Compound, Space group, Case, Theory, Density of states within about 0.4 eV of the Fermi energy [states/eV per atom]
Sn2SiGe3, No. 119, "neutral vacant Ge site (Va(Ge)) (next to 4 Sn), 30-atom cell", rev-vdW-DF2, 0.181